DFT results

Crystal, Case, Functional, Remark, Result
anatase cell of 8 TiO2 units in which magnesium replaces 1 of the titanium atoms and 1 oxygen atom is missing, "stress-free monoclinic cell (Cm), most stable ordering examined, axes of the anatase prototype with a ≤ b, constant-strain values for one domain at 0 K", PBEsol, "the same calculation in r2SCAN+rVV10 missed its lab check; the anatase cell is probably only metastable; seems to include a switch that may be irreversible; the cell is polar, so this may be a frozen ferroelectric's response", "large-signal εr (E ∥ b, ±1 MV/cm) 102; ΔPb at 1 MV/cm (stiffer polarity) 3.17 μC cm⁻²; ESD at 1 MV/cm along b (stiffer bias polarity) 1.48 J/cm³; P(1 MV/cm) − P(0) along the softer sense of b 14.62 μC cm⁻²; stored energy density U under an electric field of 1 MV/cm in the more polarizable sense along b 1.77 J/cm³"
perovskite-phase SrTiO3 with 1 lanthanum and 1 lithium co-substituted for strontium in every 4 formula units, "lowest-energy configuration found, relaxed at zero stress, space group Cm, pseudocubic axes a ≤ b ≤ c, single domain, clamped, 0 K", PBEsol, "the same calculation in r2SCAN+rVV10 missed its lab check; the cell is polar, so this may be a frozen ferroelectric's response; omits the quantum motion that keeps real SrTiO3 non-polar", "large-signal εr (E ∥ a, ±1 MV/cm) 85.6; induced polarization along the a axis at E = 1 MV/cm 7.49 μC cm⁻²; Wst (1 MV/cm, E ∥ a) 3.64 J/cm³"
rutile-type TiO2 with 1 Ge substituted for Ti per 8 formula units, "single-domain (101) layer strained to match MoO2 in plane, P1 symmetry, axes labeled as in ideal rutile, cell shape and volume fixed, T = 0 K", PBEsol, "the same calculation in r2SCAN+rVV10 missed its lab check; the cell is polar, so this may be a frozen ferroelectric's response; undoped rutile TiO2 comes out much too soft", through-thickness large-signal dielectric constant κ for a ±1 MV/cm field swing 93.7; induced polarization along the film normal at E = 1 MV/cm (stiffer bias polarity) 8.17 μC cm⁻²; dielectric energy storage density under 1 MV/cm perpendicular to the film for the stiffer field sign 4.05 J/cm³
defective SrTiO3 in the perovskite structure with 2 H_int and 1 strontium vacancy per 8-formula-unit cell, "0 K clamped monodomain response, lowest-energy atomic arrangement found, zero-stress geometry in Pm, axes apc ≤ bpc ≤ cpc", r²SCAN+rVV10 with PBEsol's Born charges and ε∞, "this method missed its lab check; the cell is polar, so this may be a frozen ferroelectric's response; omits the quantum motion that keeps real SrTiO3 non-polar", "large-signal εr (E ∥ b, ±1 MV/cm) 103; field-induced polarization along b at 1 MV/cm 9.04 μC cm⁻²; energy storage density at 1 MV/cm along b 3.60 J/cm³"